Calculated properties

We ran r2SCAN+rVV10 on cubic ZnTe(100) on a rhombohedral LaCuO2(01-12) substrate and found that its work of separation (WoS) is 0.746 J/m^2, its smallest cross-interface atomic separation is 1.96 Å and its interface dipole potential step ΔV is 1.51 eV.
When I-42d MgGeAs2(110) on P4/nmm LaOF(100) is calculated with r2SCAN+rVV10 with HSE06 band edges, the barrier height for holes going from MgGeAs2 to LaOF is 3.01 eV and the barrier height for electrons going from LaOF to MgGeAs2 is -1.87 eV.